Calculated properties

| Crystal | Case | Theory | Remark | Result |
|---|---|---|---|---|
| adsorbed H2 on the Si-terminated (111) surface of CoSi2 at a preadsorbed Si coverage of 16.1 atoms nm⁻² | cell cross-section 1.12 nm^2 | optB88-vdW//rev-vdW-DF2 | the same calculation in rev-vdW-DF2 missed its lab check on clean surfaces | adsorption energy (negative if bound) -0.05 eV; change in adsorption energy from the clean surface (positive if weaker) 0.01 eV |
| adsorbed BF3 on the clean p(2×2)-reconstructed Si0.5Ge0.5(100) surface with buckled dimers | 0.82 intact molecules per nm² | rev-vdW-DF2//r2SCAN+rVV10 | the same calculation in r2SCAN+rVV10 missed its lab check; one random arrangement of the alloy; at best metastable, as a reacted form is lower in r2SCAN+rVV10 | adsorption energy (negative if bound) -0.25 eV |
| CHF3 adsorption on the bare alpha-quartz SiO2(0001) slab capped by siloxane bridges | 0.70 intact molecules per nm² | HSE06-D3//r2SCAN+rVV10 | not checked against measurements | adsorption energy (negative if bound) -0.22 eV |
| AlH2(N(CH3)2) adsorption on Al-terminated RuAl(100) | - | optB88-vdW//rev-vdW-DF2 | the same calculation in rev-vdW-DF2 missed its lab check | adsorption energy (negative if bound) -2.72 eV; formation energy (against Al(s), CH4(g), NH3(g) and H2(g)) -0.57 eV |
| W(NtBu)2(NMe2)2 adsorbed on bare anatase TiO2(101) | 0.52 intact molecules per nm² | RPBE-D3//r2SCAN+rVV10 | not checked against measurements | adsorption energy (negative if bound) -1.79 eV |
| PhSH adsorbed on β-Si3N4(0001) with 6.0 F and 6.0 NH per nm² | 0.67 intact molecules per nm² | HSE06-D3//r2SCAN+rVV10 | not checked against measurements | adsorption energy (negative if bound) -0.63 eV |
| NH3 adsorbed on Co(0001), with a full layer of H in fcc hollows | coverage 1.19 per nm², intact | vdW-DF2 | not checked against measurements | adsorption energy (negative if bound) -0.15 eV |
| adsorbed cyclo-CH(CH3)CH2CH2CH2CH2 on the (111) surface of platinum | - | rev-vdW-DF2 | this method missed its lab check | adsorption energy (negative if bound) -0.78 eV; formation energy (against CH4(g) and H2(g)) 3.22 eV |
| C2H4 adsorbate on the clean (110) face of rutile-structured SnO2 | 0.78 intact molecules per nm² | HSE06-D3//r2SCAN+rVV10 | depends on the slab's thickness | adsorption energy (negative if bound) -1.80 eV |
| H2S adsorbed on Si(111), with one F on each top Si atom | coverage 0.87 per nm², intact | HSE06-D3//r2SCAN+rVV10 | not checked against measurements; an idealized termination | adsorption energy (negative if bound) -0.17 eV |
| MoOF4 adsorbed on Mo(111) | - | r2SCAN+rVV10//rev-vdW-DF2 | the same calculation in rev-vdW-DF2 missed its lab check; some starts fell apart, so it may be short-lived | adsorption energy (negative if bound) -5.41 eV; formation energy (against Mo(s), HF(g), H2O(g) and H2(g)) -6.65 eV |
| SiCl3N(CH3)2 adsorbed on Si-terminated tetragonal MoSi2(112) | - | optB88-vdW//rev-vdW-DF2 | the same calculation in rev-vdW-DF2 missed its lab check | adsorption energy (negative if bound) -1.04 eV; formation energy (against CH4(g), NH3(g), SiH4(g), HCl(g) and H2(g)) -2.26 eV |
| AsH3/m-ZrO2(-111) (clean surface) | 0.75 intact molecules per nm² | rev-vdW-DF2//r2SCAN+rVV10 | not checked against measurements | adsorption energy (negative if bound) -0.50 eV |
| SiH3(NiPr2) adsorbed on the hydroxylated (10-10) surface of wurtzite ZnO carrying 3.0 terminal OH, 3.0 bridging OH and 3.0 H2O per nm² | 0.75 intact molecules per nm² | RPBE-D3//r2SCAN+rVV10 | not checked against measurements; at best metastable, as a reacted form is lower in r2SCAN+rVV10 | adsorption energy (negative if bound) -0.66 eV |
| SiH2(NHtBu)2 adsorbed on hydroxylated monoclinic HfO2(-111), with 2.3 terminal OH, 2.3 bridging OH and 2.3 H2O per nm² | coverage 0.76 per nm², intact | r2SCAN+rVV10 | not checked against measurements | adsorption energy (negative if bound) -1.24 eV |
| EtI adsorbed on bare Cu(111) | 1.14 intact molecules per nm² | rev-vdW-DF2 | the same calculation in r2SCAN+rVV10 missed its lab check | adsorption energy (negative if bound) -0.68 eV |
| SiH2Cl2 adsorbed on the hydroxylated (0001) surface of α-Al2O3, with 15.3 bridging OH groups per nm² | 0.73 intact molecules per nm² | RPA+rSE@PBEsol//r2SCAN+rVV10 | not checked against measurements; probably bound too strongly, as single excitations are large; a bond of the surface opens | adsorption energy (negative if bound) -0.42 eV |
| AlH3 adsorbed on W(110) | - | r2SCAN+rVV10//rev-vdW-DF2 | the same calculation in rev-vdW-DF2 missed its lab check | adsorption energy (negative if bound) -3.96 eV; formation energy (against Al(s) and H2(g)) -2.41 eV |
| ZnF2* on Ir(111) | - | optB88-vdW//rev-vdW-DF2 | the same calculation in rev-vdW-DF2 missed its lab check | adsorption energy (negative if bound) -1.39 eV; formation energy (against Zn(s), HF(g) and H2(g)) -1.08 eV |
| adsorbed W(CH3)6 on Si-terminated tetragonal WSi2(112) | - | r2SCAN+rVV10//rev-vdW-DF2 | the same calculation in rev-vdW-DF2 missed its lab check | adsorption energy (negative if bound) -0.60 eV; formation energy (against W(s), CH4(g) and H2(g)) 6.89 eV |
| SiH2(NHtBu)2 adsorbed on bare AlN(10-10) | coverage 0.59 per nm², intact | HSE06-D3//r2SCAN+rVV10 | not checked against measurements; partly dissociated, with a bond stretched by over 18% | adsorption energy (negative if bound) -4.99 eV |
| CoCp(CO)2 adsorbed on bare Cu2O(111) | 0.81 intact molecules per nm² | r2SCAN+rVV10 | not checked against measurements; the surface is metastable, as it has a lower form; a bond of the surface opens | adsorption energy (negative if bound) -1.85 eV |
| BCl3 adsorbed on hydroxylated β-Ga2O3(010), with 5.8 terminal OH and 5.8 bridging OH per nm² | coverage 0.73 per nm², intact | ωB97M-V//r2SCAN+rVV10 | not checked against measurements; a bond of the surface opens | adsorption energy (negative if bound) -1.60 eV |
| AlMe2Cl adsorbed on fluorinated bixbyite In2O3(111), with 10.1 F per nm² | 0.56 intact molecules per nm² | ωB97M-V//r2SCAN+rVV10 | not checked against measurements; one of several forms of this termination; counts from the monomer, though the vapour can be largely dimers; a bond of the surface opens | adsorption energy (negative if bound) -2.52 eV |
| Ru(acac)2(CO)2 adsorbed on Ru(0001) precovered with 13.2 Al per nm² | 1.59 nm² cell, acac: acetylacetonate | r2SCAN+rVV10//rev-vdW-DF2 | the same calculation in rev-vdW-DF2 missed its lab check on clean surfaces; the surface itself rearranges; the search may have missed a lower arrangement of the layer | adsorption energy (negative if bound) -3.06 eV; change in adsorption energy from the clean surface (positive if weaker) 0.63 eV |
| PH3 surface species on a NiSi2(111) slab with silicon termination | - | RPBE//rev-vdW-DF2 | the same calculation in rev-vdW-DF2 missed its lab check | adsorption energy (negative if bound) 0.05 eV |
| SiMeCl3 adsorbed on a free monolayer of MoS2 | 0.72 intact molecules per nm² | HSE06-D3//r2SCAN+rVV10 | not checked against measurements | adsorption energy (negative if bound) -0.60 eV |
| atom of chlorine adsorbed on the GaAs(110) slab with a single OH bound to each uppermost Ga and a single H bound to each uppermost As | areal density of adsorbates: 0.74 nm⁻² | RPBE-D3//r2SCAN+rVV10 | not checked against measurements; a bond of the surface opens | adsorption energy (negative if bound) -2.40 eV; adsorption energy (against half a free Cl2 molecule) -1.10 eV |
| CH3 adsorbed on Si-terminated C49-TiSi2(021) (axes a < c < b) | - | rev-vdW-DF2 | this method missed its lab check | adsorption energy (negative if bound) -2.70 eV; formation energy (against CH4(g) and H2(g)) -0.24 eV |
| Al(CH3CH(CH2)CH3)Cl2(ads) on NiAl(110) terminated by a mixed Al/Ni layer | - | r2SCAN+rVV10//rev-vdW-DF2 | the same calculation in rev-vdW-DF2 missed its lab check | adsorption energy (negative if bound) -1.92 eV; formation energy (against Al(s), CH4(g), HCl(g) and H2(g)) -1.28 eV |
| SiH4 adsorbed on the clean TiN(100) surface | 0.86 intact molecules per nm² | rev-vdW-DF2 | the same calculation in r2SCAN+rVV10 missed its lab check | adsorption energy (negative if bound) -0.59 eV |
| HCOOH on the (111) surface of rhodium precovered with 4.0 CH3C species per nm² | cell cross-section 1.01 nm^2 | RPBE//rev-vdW-DF2 | the same calculation in rev-vdW-DF2 missed its lab check on clean surfaces | adsorption energy (negative if bound) 0.06 eV |